DFT results

| formula | functional | remark | result |
|---|---|---|---|
| orthorhombic Mo2C(010) on a cubic LiAlSi(110) substrate | r²SCAN+rVV10 | this method failed a lab check: work of separation | work of separation 3.24 J/m² |
| Be3Mo on top of SiO2 | r2SCAN | a learned potential made the glass | effective work function 3.755 eV; work function of the parted electrode 4.113 eV |
| TiZn3 on Si(001) | r²SCAN with HSE06 band edges | this method failed its lab check | electron barrier 0.15 eV; hole barrier 0.97 eV |
| Pt(111)/baddeleyite-structured HfO2(001) interface | r²SCAN+rVV10 | this method failed a lab check: a work of adhesion's change between two substrates | work of separation 1.40 J/m²; work of adhesion (at most twice the metal's surface energy) 1.40 J/m²; contact angle 110 degrees |
| W(110) [Im-3m] on 4H SiC(10-10) | r²SCAN+rVV10 with HSE06 band edges | this method failed a lab check: a barrier's change between two metals on one substrate | electron barrier 1.59 eV; hole barrier 1.55 eV |
| PbZrxSn1−xO3 (x = 0.25)/LaScO3 heterostructure, (001) orientation, at the in-plane lattice constant of SrSnO3 | a dielectric-dependent hybrid + SOC | this method failed a lab check: barrier for electrons | electron barrier from the first layer into the second 2.323 eV |
| rhombohedral LiPb(11-20) on a cubic ErNiSb(110) substrate | r²SCAN+rVV10 | - | shortest distance across 2.73 Å; interface dipole 0.15 eV |
| RhO2/AlN(10-10) Schottky junction | r²SCAN with HSE06 band edges | this method failed its lab check | electron barrier 3.41 eV; hole barrier 2.19 eV |
| F-43m AlP(110) on Cm ScAl3N4(010) [wurtzite (11-20)] | r²SCAN+rVV10 with HSE06 band edges | - | valence offset (film less substrate) 1.51 eV; conduction offset (film less substrate) -1.27 eV |
| 1L-Cu2WS4/1L-GaSe | r²SCAN+rVV10 | - | binding energy 12.01 meV/Å²; spacing 3.364 Å; interface dipole 0.039 eV |
| trigonal CaCd2As2(0001) on a tetragonal CuAlS2(110) substrate | r²SCAN+rVV10 | - | work of separation 0.67 J/m²; shortest distance across 2.47 Å; interface dipole -0.99 eV |
| CoMg on top of HfO2 | r2SCAN | a learned potential made the glass | work function of the parted electrode 3.428 eV; unrelaxed work of separation 1.927 J/m² |
| 1L-HfSeS/1L-ZrS2 | r²SCAN+rVV10 with HSE06 band edges | this method failed a lab check: barrier for holes | hole barrier from the lower sheet into the upper -0.847 eV |
| AgTaO3/BaxSr1−xTiO3 (x = 0.5) heterostructure, (001) orientation, at the in-plane lattice constant of GdScO3 | a dielectric-dependent hybrid + SOC | - | hole barrier from the first layer into the second 0.267 eV; calculated first layer's gap 3.280 eV; calculated second layer's gap 3.273 eV |
| rhombohedral Cs2O(10-14) on a monoclinic HfO2(111) substrate | r²SCAN+rVV10 | - | work of separation 0.88 J/m²; shortest distance across 1.88 Å; interface dipole -2.69 eV |
| tetragonal CoSn2(110) on a hexagonal CdBr2(0001) [4H polytype] substrate | r²SCAN+rVV10 | - | shortest distance across 3.58 Å; interface dipole 0.13 eV |
| Fm-3m K2SnCl6(100) on Fm-3m PbSe(100) | r²SCAN+rVV10 | - | work of separation 0.18 J/m²; shortest distance across 3.36 Å; interface dipole -0.33 eV |
| ScRh3 on InP(001) | r²SCAN with HSE06 band edges | this method failed its lab check | electron barrier 0.11 eV; hole barrier 1.23 eV |
| ZnTe/AlAs1−xSbx (x = 0.8125) heterostructure, (110) orientation, at the in-plane lattice constant of GaSb | HSE06 + SOC | this method failed a lab check: barrier for electrons | electron barrier from the first layer into the second -0.130 eV |
| orthorhombic Li2PdO2(001)/orthorhombic PbZrO3(011) interface | r²SCAN+rVV10 with HSE06 band edges | - | valence offset (film less substrate) 0.75 eV; conduction offset (film less substrate) 0.47 eV |
| Sr(001)/Ti2N(111) interface | r²SCAN+rVV10 | - | work of separation 1.23 J/m²; work of adhesion (at most twice the metal's surface energy) 0.84 J/m²; contact angle 0 degrees; spacing 2.63 Å |
| Y3Si5/Si(100) Schottky junction, with segregated Cl | r²SCAN with HSE06 band edges | this method failed its lab check | electron barrier 0.49 eV; hole barrier 0.63 eV |
| crystalline NbZrN2 on top of HfSiO4, with 4.5 O/nm² at the interface | r2SCAN | a learned potential made the glass; this method failed its lab check | effective work function 4.850 eV |
| cubic Si(100) on a trigonal La2O2Se(01-11) substrate | r²SCAN+rVV10 | - | work of separation 1.14 J/m²; shortest distance across 1.70 Å; interface dipole 2.04 eV |
| YGa2/GaN(10-10) Schottky junction | r²SCAN with HSE06 band edges | this method failed its lab check | electron barrier 0.78 eV; hole barrier 2.37 eV |
| largely disordered LuPd on amorphous HfO2 with 4.5 O/nm² between them | r²SCAN with HSE06 band edges | a learned potential made the glass; doubtful | hole barrier 4.485 eV |
| I41/amd In2S3(001) on Pnma Cs2S(100) | r²SCAN+rVV10 with HSE06 band edges | - | valence offset (film less substrate) -1.80 eV; conduction offset (film less substrate) -3.09 eV |
| Bi/CdS(10-10) Schottky junction | r2SCAN | - | interface energy 0.49 J/m² |
| orthorhombic YSi(010) on a triclinic HfZrO4(110) [baddeleyite (110)] substrate | r²SCAN+rVV10 | - | shortest distance across 2.28 Å; interface dipole 0.16 eV |
| cubic GaSb(110)/monoclinic PbTi3O7(100) interface | r²SCAN+rVV10 with HSE06 band edges | - | valence offset (film less substrate) 2.25 eV; conduction offset (film less substrate) -0.42 eV |
| tetragonal ZnAl2Se4(001) on a tetragonal AgLaOS(001) substrate | r²SCAN+rVV10 | - | work of separation 1.72 J/m²; shortest distance across 2.23 Å; interface dipole 0.72 eV |
| orthorhombic V2B3(010) on a cubic RuSi(100) substrate | r²SCAN+rVV10 | - | shortest distance across 2.27 Å; interface dipole -0.52 eV |